Calculated properties

In4TeSeS2 (space group P3m1) | r²SCAN+D4 | average electron effective mass 0.13 m_e
Janus SnSSe (space group P3m1), +1.2% uniaxial strain along [11-20] | PBEsol+D3 | average electron effective mass 0.27 m_e
CaSrHf2O6 (space group Pmm2) | PBE | average electron effective mass 0.65 m_e
BiSBr, sheet, +0.75% biaxial strain in its plane | PBEsol | average electron effective mass 0.13 m_e
orthorhombic ZnSiN2 (space group Pna21), +1% biaxial strain in the (001) plane, other dimensions held | PBEsol | average electron effective mass 0.32 m_e
FePCl (space group Pmn2_1, #31) | LDA | average electron effective mass 0.67 m_e
Pb2SeTe (space group Pm), -3% biaxial strain in the (010) plane | PBE (remark: doubtful: the gap is so narrow that the bands may be inverted) | average electron effective mass 0.18 m_e
K2PdC2 (space group P-3m1, #164), -0.75% biaxial strain in the (10-10) plane | r2SCAN (remark: doubtful) | average electron effective mass 0.37 m_e
GeSc2Se2Te2 (space group Imm2, #44) | r2SCAN | average electron effective mass 0.49 m_e
InAlSe2 (space group Cm), +2% uniaxial strain along [100], other dimensions held | GLLB-SC (remark: doubtful) | average electron effective mass 0.32 m_e
YGa2Al3N6 (space group Cm) | PBE | average electron effective mass 0.26 m_e
cubic perovskite BaZrO3 | PBE | average electron effective mass 0.50 m_e